Calculations on the reaction Hf(NEtMe)4 → C12H31HfN4* + H* (by C-H scission; Hf(NEtMe)4 = tetrakis(ethylmethylamido)hafnium) at a full inhibitor layer of butanethiol (bound by BuSH → C4H9S* + ½ H2; 6.1 per nm²), less one molecule per cell, on bare W(110) slab (1.48 nm² cell, gas at 10 Pa) with transition-state theory on optB88-vdW//r2SCAN+rVV10 (remark: not checked against measurements; a higher saddle may lie on the way; assumes that the H is carried off; the reference layer relaxed to a lower form; with estimated vibrations) yield a log10 of the net rate per site in s⁻¹, ignoring competing reactions (150 °C) of -24.2, a log10 of the net rate per site in s⁻¹, ignoring competing reactions (250 °C) of -21.0 and a log10 of the net rate per site in s⁻¹, ignoring competing reactions (350 °C) of -18.8. With transition-state theory on r2SCAN+rVV10, we obtain for the reaction [C2F3O2]* + HfCp(NMe2)3 → NMe2* + [C2F3O2]Hf(C5H5)(NMe2)2 (HfCp(NMe2)3 = (cyclopentadienyl)tris(dimethylamido)hafnium) at a full inhibitor layer of CF3COOH (bound by CF3COOH + OH* → C2O2F3* + H2O; 3.4 per nm²), less one molecule per cell, on amorphous SiO2 with 4.1 OH per nm² (1.45 nm² cell, gas at 10 Pa) (remark: not checked against measurements; one patch of a glass that a learned potential made; the slab has a lower form; with estimated vibrations) a log10 of the net rate per site in s⁻¹, ignoring competing reactions (150 °C) of -13.2, a log10 of the net rate per site in s⁻¹, ignoring competing reactions (250 °C) of -11.4 and a log10 of the net rate per site in s⁻¹, ignoring competing reactions (350 °C) of -10.1. With transition-state theory on optB88-vdW//r2SCAN+rVV10, we obtain for the reaction MoO2Cl2 → MoO2Cl* + Cl* at a full inhibitor layer of aniline (bound by aniline → C6H6N* + ½ H2; 3.3 per nm²), less one molecule per cell, on bare Ru(10-10) (0.92 nm² cell, gas at 10 Pa) (remark: not checked against measurements; from a constrained structure, not a true saddle; its electronic state is in doubt; r2SCAN+rVV10's magnetism here may be an artefact; the product can fall back, so it assumes a further step that takes 1 s; with estimated vibrations) a log10 of the net rate per site in s⁻¹, ignoring competing reactions (250 °C) of -4.7, a log10 of the net rate per site in s⁻¹, ignoring competing reactions (400 °C) of -3.6 and a log10 of the net rate per site in s⁻¹, ignoring competing reactions (550 °C) of -3.7. Calculations on the reaction HfCp(NMe2)3 → C11H22HfN3* + H* (by C-H scission; HfCp(NMe2)3 = (cyclopentadienyl)tris(dimethylamido)hafnium) at a full inhibitor layer of thiophene (bound by thiophene → C4H3S* + ½ H2; 4.7 per nm²) on bare Cu(111) slab (1.48 nm² cell, gas at 10 Pa) with transition-state theory on r2SCAN+rVV10 (remark: not checked against measurements; a product has no bond to the surface, and might desorb; assumes that the H is carried off; with estimated vibrations) yield a log10 of the net rate per site in s⁻¹, ignoring competing reactions (150 °C) of -17.9, a log10 of the net rate per site in s⁻¹, ignoring competing reactions (250 °C) of -15.0 and a log10 of the net rate per site in s⁻¹, ignoring competing reactions (350 °C) of -13.0. Calculations on the reaction [C5H7O2]* + HfCpCl3 → Cl* + [C5H7O2]Hf(C5H5)Cl2* (HfCpCl3 = trichloro(cyclopentadienyl)hafnium) at a full inhibitor layer of acetylacetone (enol) (bound by Hacac + OH* → C5H7O2* + H2O; 3.3 per nm²) on amorphous HfO2 with 6.7 OH/nm² (1.19 nm² cell, gas at 10 Pa) with transition-state theory on optB88-vdW//r2SCAN+rVV10 (remark: not checked against measurements; from a constrained structure, not a true saddle; in the adsorbed product the ligand only bridges to the surface; one patch of a glass that a learned potential made; the product can fall back, so it assumes a further step that takes 1 s; the true top may be higher; with estimated vibrations) yield a log10 of the net rate per site in s⁻¹, ignoring competing reactions (150 °C) of -10.4, a log10 of the net rate per site in s⁻¹, ignoring competing reactions (250 °C) of -11.2 and a log10 of the net rate per site in s⁻¹, ignoring competing reactions (350 °C) of -11.8. Calculations on the reaction MoF6 → MoF6* (in which the surface's Si-Ge bond parts) on Si0.5Ge0.5(100), with OH on each dimer's Si and H on its Ge, on alternate sides of the row (1.22 nm² cell, gas at 10 Pa) with transition-state theory on rev-vdW-DF2//r2SCAN+rVV10 (remark: this method missed its lab check on sticking probabilities; a spin crossing wasn't calculated; an electron probably moves on adsorption; its electronic state is in doubt; one random arrangement of the alloy; other bonds change too; the path was followed in a higher electronic state; with estimated vibrations) yield a log10 of the net rate per site in s⁻¹, ignoring competing reactions (150 °C) of 1.8, a log10 of the net rate per site in s⁻¹, ignoring competing reactions (250 °C) of 1.2, a log10 of the net rate per site in s⁻¹, ignoring competing reactions (350 °C) of -0.7 and a log10 of the net rate per site in s⁻¹, ignoring competing reactions (450 °C) of -2.3. Calculations on the reaction Ru(tmm)(CO)3 → Ru(tmm)(CO)2* + CO* (Ru(tmm)(CO)3 = tricarbonyl(trimethylenemethane)ruthenium) at a full inhibitor layer of (dimethylamino)dimethyl(octyl)silane (bound by SiMe2(nOct)(NMe2) → SiC12H28N* + ½ H2; 1.1 per nm²) on bare TiN(100) slab (1.78 nm² cell, gas at 10 Pa) with transition-state theory on r2SCAN+rVV10 (remark: not checked against measurements; from a constrained structure, not a true saddle; other bonds change too; the product can fall back, so it assumes a further step that takes 1 s; the top may be a constrained point on the way into the layer; with estimated vibrations) yield a log10 of the net rate per site in s⁻¹, ignoring competing reactions (150 °C) of -6.9, a log10 of the net rate per site in s⁻¹, ignoring competing reactions (250 °C) of -7.5 and a log10 of the net rate per site in s⁻¹, ignoring competing reactions (350 °C) of -8.4. With transition-state theory on r2SCAN+rVV10, we obtain for the reaction N-H* + Hf(NMe2)4 → N-Hf(NMe2)3* + HNMe2 (Hf(NMe2)4 = tetrakis(dimethylamido)hafnium) at a full inhibitor layer of pinacolborane (bound by HBpin + H* → BC6H12O2* + H2; 1.7 per nm²), less one molecule per cell, on amorphous Si3N4 surface with 4.3 NH2 nm⁻² and 4.3 NH nm⁻² (1.16 nm² cell, gas at 10 Pa) (remark: not checked against measurements; crowded by its periodic images; its edge-sharing tetrahedra may be unusually reactive; one patch of a glass that a learned potential made; the slab has a lower form; with estimated vibrations) a log10 of the net rate per site in s⁻¹, ignoring competing reactions (150 °C) of 4.0, a log10 of the net rate per site in s⁻¹, ignoring competing reactions (250 °C) of 2.3 and a log10 of the net rate per site in s⁻¹, ignoring competing reactions (350 °C) of 0.7. With transition-state theory on optB88-vdW//r2SCAN+rVV10, we obtain for the reaction CCTBA → Co2(CO)5(C6H10)* + CO* (CCTBA = dicobalt hexacarbonyl tert-butylacetylene) on bare Co(0001) slab (1.47 nm² cell, gas at 10 Pa) (remark: r2SCAN+rVV10 missed its lab check on sticking probabilities; from a constrained structure, not a true saddle; the product can fall back, so it assumes a further step that takes 1 s; with estimated vibrations) a log10 of the net rate per site in s⁻¹, ignoring competing reactions (150 °C) of -0.1, a log10 of the net rate per site in s⁻¹, ignoring competing reactions (250 °C) of 0.1, a log10 of the net rate per site in s⁻¹, ignoring competing reactions (350 °C) of 0.3 and a log10 of the net rate per site in s⁻¹, ignoring competing reactions (450 °C) of 0.5. With transition-state theory on HSE06-D3(BJ)//r2SCAN+rVV10, we obtain for the reaction [C6H6N]* + ZnEt2 → Et* + [C6H6N]ZnEt (ZnEt2 = diethylzinc) at a full inhibitor layer of aniline (bound by aniline + OH* → C6H6N* + H2O; 4.5 per nm²) on amorphous Al2O3 with 7.2 OH/nm² (1.11 nm² cell, gas at 10 Pa) (remark: not checked against measurements; a higher saddle may lie on the way; one patch of a glass that a learned potential made; the slab has a lower form; with estimated vibrations) a log10 of the net rate per site in s⁻¹, ignoring competing reactions (150 °C) of -26.8, a log10 of the net rate per site in s⁻¹, ignoring competing reactions (250 °C) of -22.0 and a log10 of the net rate per site in s⁻¹, ignoring competing reactions (350 °C) of -18.6. Calculations on the reaction [C4H9O3P]H* + MoCl5 → [C4H9O3P]MoCl4* + HCl at a full inhibitor layer of butylphosphonic acid (bound by BuPO3H2 → PC4H10O3* + ½ H2; 5.2 per nm²), less one molecule per cell, on clean c-TaN(100), distorted (1.54 nm² cell, gas at 10 Pa) with transition-state theory on rev-vdW-DF2//r2SCAN+rVV10 (remark: not checked against measurements; a structure isn't fully relaxed; an upper limit; each molecule is taken to wait as the bound ion; from a constrained structure, not a true saddle; its electronic state is in doubt; the adsorbed precursor is ionized, so this holds only at about one per cell; the final products' energy is unknown; the ideal slab's distortion is peculiar to this cell; the reference layer relaxed to a lower form; the true top may be higher; with estimated vibrations) yield a log10 of the net rate per site in s⁻¹, ignoring competing reactions (250 °C) of -15.0, a log10 of the net rate per site in s⁻¹, ignoring competing reactions (400 °C) of -9.4 and a log10 of the net rate per site in s⁻¹, ignoring competing reactions (550 °C) of -7.7. Calculations on the reaction MoF6 → MoF4* + F* + F* at a full inhibitor layer of trimethoxy(propyl)silane (bound by Si(nPr)(OMe)3 → SiC5H13O2* + CH2O* + ½ H2; 2.0 per nm²) on bare Mo(110) slab (1.54 nm² cell, gas at 10 Pa) with transition-state theory on r2SCAN+rVV10 (remark: not checked against measurements; from a constrained structure, not a true saddle; the adsorbed precursor is ionized, so this holds only at about one per cell; the inhibitors move aside, over an unknown barrier; the rate leaves out the wait in a deeper state, so may be far too fast; the top may be a constrained point on the way into the layer; with estimated vibrations) yield a log10 of the net rate per site in s⁻¹, ignoring competing reactions (250 °C) of 4.2, a log10 of the net rate per site in s⁻¹, ignoring competing reactions (400 °C) of 4.1 and a log10 of the net rate per site in s⁻¹, ignoring competing reactions (550 °C) of 4.1. With transition-state theory on HSE06-D3(BJ)//r2SCAN+rVV10, we obtain for the reaction Hf(MeCp)2Me2 → C14H19Hf* + H* (by C-H scission; Hf(MeCp)2Me2 = dimethylbis(methylcyclopentadienyl)hafnium) on a-MoO3 surface (4.1 OH nm⁻²) representing the native oxide of molybdenum (1.46 nm² cell, gas at 10 Pa) (remark: r2SCAN+rVV10 missed its lab check on sticking probabilities; a higher saddle may lie on the way; an unconfirmed saddle; an upper limit; one patch of a glass that a learned potential made; other bonds change too; with estimated vibrations) a log10 of the net rate per site in s⁻¹, ignoring competing reactions (150 °C) of -8.6, a log10 of the net rate per site in s⁻¹, ignoring competing reactions (250 °C) of -7.3, a log10 of the net rate per site in s⁻¹, ignoring competing reactions (350 °C) of -6.4 and a log10 of the net rate per site in s⁻¹, ignoring competing reactions (450 °C) of -5.7.